When the (100) surface of Pt5NiGeSi2 (space group I-4m2) (7.8 Å film) is calculated with HSE06 (remark: doubtful), the average DOS within approximately ±0.2 eV of the Fermi level is 0.300 states/eV per atom.
When the (001) perovskite GdTiO3 surface (slab thickness = 8.0 Å) is calculated with PBEsol, the average DOS within approximately ±0.2 eV of the Fermi level is 0.809 states/eV per atom, the spin polarisation in the vicinity of the Fermi level is -70.11 % and the highest spin magnetic moment among all atomic sites is 6.829 Bohr magnetons.
When a two-dimensional (2D) nanosheet of ZrSe2 (space group P-6m2, hexagonal) (3-layer stack) is calculated with rev-vdW-DF2, the average DOS within approximately ±0.2 eV of the Fermi level is 0.330 states/eV per atom.
When Li4NpO5 (space group I4/m) is calculated with r2SCAN, the V/N is 9.8 Å^3/atom.
When a Lu-for-Y substitution (Lu_Y) (next to 4 Pt and 8 Si) in Y2PtSi3 (space group Fmmm, orthorhombic) (1 in every 8 substituted) is calculated with OFR2, the average DOS within approximately ±0.4 eV of the Fermi level is 0.346 states/eV per atom.
We ran TM on YAuSi (space group P-62m, hexagonal) (remark: doubtful: it includes the strain energy of another functional's geometry) and found that its E_form is -0.85 eV/atom.
We ran HSE06 on RbInW2O8 (space group P-3m1, trigonal) and found that its theoretical width of the largest electronic gap close to EF is 6.338 eV and its theoretical energy of the lowest unoccupied state relative to the highest occupied state is 6.338 eV.
When neutral antisite Pt on the Sb sublattice (Pt_Sb) in PtSiSb (space group Pbca, orthorhombic) (24-atom host supercell, chemical potentials taken from the elemental phases) is calculated with r2SCAN+SOC (remark: doubtful: it includes the strain energy of another functional's geometry), the defect formation enthalpy ΔHf is 1.59 eV.
When the (110) surface of FePd3Cu (space group Cmcm) (7.6 Å film) is calculated with r2SCAN, the surface energy is 1.91 J/m².
We ran r2SCAN on Sr2PdAuZn2 (space group Pmc21, orthorhombic) and found that its compression modulus is 57 GPa.
We ran PET-MAD-S 1.6 (machine-learned potential) on Mg2Ga2Al3 (space group C2/m) and found that its Hill shear modulus is 28.54 GPa, its Young's modulus E in the Hill approximation is 74.31 GPa, its VRH Poisson's ratio is 0.302, its aggregate compressional wave velocity VP is 5.367 km/s, its speed of sound (shear waves, polycrystal) is 2.859 km/s and its Debye temperature ΘD from the average sound velocity is 361.0 K.
When a (110)-oriented film of TaNbVW (≈11 Å thick, Nb → Ti substitution at the outermost Nb sites) is calculated with HSE06, the vacuum work function is 4.79 eV.
When Cu5Al2 (space group R-3m) is calculated with r2SCAN, the V/N is 12.5 Å^3/atom.
When the (10-10) Sc4IrCu2Zn surface (space group R-3m, rhombohedral) (slab thickness = 4.0 Å) is calculated with HSE06, the vacuum work function is 3.07 eV.
We ran LDA on a (11-20)-oriented film of TiAuAl (roughly 9 angstroms thick) and found that its theoretical band gap is 0.00 eV.
We ran LDA on CoAg3Al4 (space group C222, orthorhombic) and found that its R at 589 nm is 67.94 %, its real refractive index (589 nm) is 2.865, its imaginary refractive index (589 nm) is 4.561, its real refractive index (193 nm) is 0.921 and its imaginary refractive index (193 nm) is 1.816.
We ran r2SCAN on Y2Hf2N3 (space group C2/m) and found that its cell length a is 11.47 angstrom, its b lattice parameter is 3.369 angstrom, its unit-cell parameter c is 5.708 angstrom, its theoretical density is 9.037 g cm⁻³, its mean nearest-neighbor separation is 2.262 angstrom and its cell angle beta (conventional cell) is 106.1 °.
When a neutral vacancy on the N sublattice (V_N) in Y2SnN (space group R-3m, rhombohedral) (supercell size: 28 atoms) is calculated with HSE06, the average DOS within approximately ±0.4 eV of the Fermi level is 0.327 states/eV per atom.
We ran optB88-vdW on a neutral W-on-Mo antisite (site 1 of 2) in WMo3Se8 (space group Imm2) (24-atom cell) and found that its theoretical width of the largest electronic gap close to EF is 0.915 eV and its theoretical energy of the lowest unoccupied state relative to the highest occupied state is 0.915 eV.
We ran rVV10 on a two-dimensional (2D) nanosheet of In3GaSe3S (space group Pm, monoclinic) (1L nanosheet) (remark: doubtful) and found that its ionization energy is 6.02 eV.
We ran PBEsol on Li substituting for Cu in Ba2CuZnO4 (space group P4/mmm) (1 in 4) and found that its energy of substitution is -2.12 eV.
We ran r2SCAN+SOC on Mg2IrSi2 (space group P4/mbm, tetragonal) and found that its average DOS within approximately ±0.2 eV of the Fermi level is 0.139 states/eV per atom.
We ran r2SCAN+SOC on neutral antisite vanadium on the Mo sublattice in a sheet of MoVS4 (supercell size: 36 atoms) and found that its vacuum work function is 6.14 eV.
We ran HSE06 on the (110) surface of MgFe4Rh5 (space group P4/mmm) (6.3 Å film) and found that its theoretical band gap is 0.00 eV.